Computed values

DFT-r2SCAN predicts that tetragonal AgAlGaNaO4 [I-4, no. 82] (I-4-ordered, unlike-pair fraction 33%) has a mass per unit volume of 4.718 g cm⁻³, an average nearest-neighbor distance of 1.921 Å, a unit-cell parameter a of 5.058 Å and a c-axis lattice parameter of 24.06 Å.
DFT-r2SCAN predicts that tetragonal MnNi4Pd4 [I4/mmm, no. 139] has a mass per unit volume of 10.17 g cm⁻³, an average nearest-neighbor distance of 2.566 Å, a unit-cell parameter a of 7.898 Å, a c-axis lattice parameter of 3.745 Å and a mean distance between the manganese site and the 12 closest atoms of 2.595 Å.
DFT-PBEsol predicts that Er2NO [R-3m] (remark: not the ground state) has a mass per unit volume of 11.18 g cm⁻³, an average nearest-neighbor distance of 2.375 Å, a unit-cell parameter a of 3.372 Å, a c-axis lattice parameter of 16.50 Å and a mean distance between the erbium site and the 6 closest atoms of 2.384 Å.
r2SCAN+D3(BJ) gives trigonal Mo3S6Te2Ti [P3m1, no. 156] a mass per unit volume of 5.487 g cm⁻³, an average nearest-neighbor distance of 2.466 Å, a unit-cell parameter a of 3.296 Å, a c-axis lattice parameter of 25.19 Å and a mean distance between the titanium site and the 6 closest atoms of 2.424 Å.
DFT-r2SCAN predicts that ZrMoSi [P-62m] has a mass per unit volume of 7.089 g cm⁻³, an average nearest-neighbor distance of 2.640 Å, a unit-cell parameter a of 7.061 Å, a c-axis lattice parameter of 3.503 Å and a min. NN distance for Mo of 2.519 Å.
r2SCAN+D3(BJ) predicts that Pt3PdSe8 [P2/m] has a mass per unit volume of 8.172 g cm⁻³ and an average nearest-neighbor distance of 2.506 Å.
DFT-PBEsol predicts that trigonal Au2Ga2LaPd [P-3m1, no. 164] has a mass per unit volume of 11.08 g cm⁻³, an average nearest-neighbor distance of 2.711 Å, a unit-cell parameter a of 4.399 Å, a c-axis lattice parameter of 6.961 Å and a mean distance between the palladium site and the 12 closest atoms of 2.888 Å.
DFT-r2SCAN predicts that cubic Co4Fe8GaGe3 [P-43m, no. 215] has a mass per unit volume of 8.681 g cm⁻³, an average nearest-neighbor distance of 2.463 Å, a unit-cell parameter a of 5.704 Å and a mean distance between the gallium site and the 8 closest atoms of 2.482 Å.
rVV10 predicts that monoclinic C10H8N2Se2 [P21/c, no. 14] has a mass per unit volume of 2.141 g cm⁻³, an average nearest-neighbor distance of 1.259 Å, a unit-cell parameter a of 8.910 Å, a unit-cell parameter b of 6.508 Å, a c-axis lattice parameter of 8.887 Å and a ∠(a, c) of the conventional cell of 109.0 °.
DFT-r2SCAN gives orthorhombic AsIrO8Tl2 [Cmmm, no. 65] a mass per unit volume of 8.993 g cm⁻³, an average nearest-neighbor distance of 1.924 Å, a unit-cell parameter a of 6.748 Å, a unit-cell parameter b of 7.058 Å, a c-axis lattice parameter of 6.233 Å and a mean distance between the arsenic site and the 6 closest atoms of 1.871 Å.
DFT-r2SCAN predicts that LiNbO3-type MnO3Ti (remark: not the ground state) has a mass per unit volume of 4.675 g cm⁻³, an average nearest-neighbor distance of 1.916 Å, a unit-cell parameter a of 5.191 Å, a c-axis lattice parameter of 13.77 Å and a mean distance between the manganese site and the 6 closest atoms of 2.181 Å. In experiments on MnO3Ti (R3c), the density is 4.68 g/cm³ (LiNbO3 structure (MnTiO3-II)) and a = 5.205, c = 13.7 Å (LiNbO3 structure (MnTiO3 II)).
DFT-HSE06 predicts that triclinic Mg3N4PbSr [P-1, no. 2] (P1-ordered, unlike-pair fraction 27%) has a mass per unit volume of 5.409 g cm⁻³, an average nearest-neighbor distance of 2.160 Å, a unit-cell parameter a of 6.248 Å, a unit-cell parameter b of 6.474 Å and a c-axis lattice parameter of 6.956 Å.
DFT-r2SCAN gives tetragonal Bi5Cu4Y2 [I4/mmm, no. 139] a mass per unit volume of 9.535 g cm⁻³, an average nearest-neighbor distance of 2.887 Å, a unit-cell parameter a of 4.507 Å, a c-axis lattice parameter of 25.32 Å and a Bi-site bond distance averaged over the first neighbor shell of 3.003 Å.
DFT-PBEsol gives monoclinic Hg5S2Se3SnTe [Cm, no. 8] a mass per unit volume of 9.214 g cm⁻³, an average nearest-neighbor distance of 2.736 Å, a unit-cell parameter a of 13.38 Å, a unit-cell parameter b of 4.039 Å, a c-axis lattice parameter of 11.36 Å and a ∠(a, c) of the conventional cell of 114.5 °.
DFT-HSE06 predicts that Cd3Mg3S4Se2 [C2/m] has a mass per unit volume of 4.847 g cm⁻³, an average nearest-neighbor distance of 2.646 Å, a unit-cell parameter a of 16.70 Å, a unit-cell parameter b of 3.826 Å, a c-axis lattice parameter of 7.674 Å and a ∠(a, c) of the conventional cell of 103.3 °.
r2SCAN+rVV10 predicts that BiAs2PSe2Te4 [Pm] has a mass per unit volume of 6.234 g cm⁻³, an average nearest-neighbor distance of 2.673 Å, a unit-cell parameter a of 7.176 Å, a unit-cell parameter b of 4.004 Å, a c-axis lattice parameter of 19.79 Å and a ∠(a, c) of the conventional cell of 97.47 °.